Computed values

Q: What does GGA-PBEsol give for intermetallic Fe2Pt2Ni5 [C2/m]?
A: The longitudinal speed of sound in a polycrystal is 5.284 km/s, the transverse speed of sound in a polycrystal is 2.670 km/s and the elastic Debye temperature is 391.2 K.

Task: estimate the GGA-PBEsol result for intermetallic Mn2Co3Al [Cmmm].
Answer: longitudinal speed of sound in a polycrystal 6.966 km/s, transverse speed of sound in a polycrystal 3.896 km/s and elastic Debye temperature 578.6 K

Task: estimate the SevenNet-l3i5 (machine-learned potential) result for the strontium indium oxide Sr3InO [Pm-3m].
Answer: longitudinal speed of sound in a polycrystal 3.812 km/s, transverse speed of sound in a polycrystal 2.162 km/s and elastic Debye temperature 233.3 K

Task: estimate the MACE-MPA-0 (machine-learned potential) result for intermetallic Ti3Pt [Pm-3n].
Answer: longitudinal speed of sound in a polycrystal 5.625 km/s, transverse speed of sound in a polycrystal 2.807 km/s and elastic Debye temperature 372.8 K